Simulation summary

Within rev-vdW-DF2, S occupying a subsurface interstitial site under ferromagnetic Co(0001) (S coverage of 2.1 atoms/nm², most favorable site 2.15 to 4.3 Å beneath the surface) (remark: metastable, as a structure with a displaced host atom lies lower) is found to have a ν_min(S) (lowest of 3 modes, fixed host) of 314 1/cm, an intermediate frequency among the three frozen-host vibrational modes of the sulfur atom of 395 1/cm and a ν_max(S) (highest of 3 modes, fixed host) of 488 1/cm.
Within r2SCAN, an additional S atom in a-Ti37Al27C36 (in one cell, at the most stable site, with nearby atoms Al 2.32, Ti 2.34, Ti 2.40, Ti 2.52, Ti 2.59 Å away) (remark: a most stable site has a host atom moved to another place, and a lower one may have been missed; a learned potential made the glass) is found to have a sulfur vibrational wavenumber in the fixed host (lowest of three modes) of 217 1/cm, a partial-Hessian vibrational frequency (only the S atom displaced, middle of three modes) of 322 1/cm and a sulfur vibrational wavenumber in the fixed host (highest of three modes) of 372 1/cm.
Within rev-vdW-DF2, atomic S on the W(110) surface (1.8 S atoms/nm², most stable site) is found to have a ν_min(S) (lowest of 3 modes, fixed host) of 139 1/cm, an intermediate frequency among the three frozen-host vibrational modes of the sulfur atom of 236 1/cm and a ν_max(S) (highest of 3 modes, fixed host) of 335 1/cm.
an additional S atom in a-Ti35Al15N50 (in one cell, at the highest saddle of the easiest endless path, with nearby atoms Al 2.25, Al 2.33, Ti 2.34, Ti 2.58, Ti 2.79 Å away) was studied in r2SCAN (remark: a learned potential made the glass; no mode is imaginary here, as the unstable one also moves the host), where its sulfur vibrational wavenumber in the fixed host (lowest of three modes) equals 253 1/cm, its partial-Hessian vibrational frequency (only the S atom displaced, middle of three modes) equals 307 1/cm and its sulfur vibrational wavenumber in the fixed host (highest of three modes) equals 386 1/cm.